formula, system, method, remark, quadrupole coupling C_Q of ⁷¹Ga [MHz]
low-density a-InGaZnO₄ model with ρ = 4.75 g·cm⁻³, "Ga atom (bonded to 4 O; 3.99 Å from the defect) at interstitial H (charge +1; as a hydroxyl; nearest metals Ga at 2.4 Å, Ga at 2.6 Å, Zn at 2.7 Å, Zn at 2.9 Å and In at 3.2 Å)", HSE06 on r²SCAN geometries, "such values missed their lab check; a learned potential made the glass; the sign means little, as η is near 1", 14.1